DFT results

ZrV4Ru5 (space group P4/mmm), (110) surface, 6.3 Å film
functional: optB88-vdW
remark: doubtful: it includes the strain energy of another functional's geometry
surface energy: 2.55 J/m^2

Co8Hf2NbSc (space group R3m, rhombohedral), Rh_Co (site 2 of 4), 1 in 24
functional: r²SCAN
density of states within about 0.4 eV of the Fermi energy: 1.228 states/eV per atom